Simulation summary

NaHf2N3 (P-3m1) by DFT-PBEsol -> static relative permittivity 30.9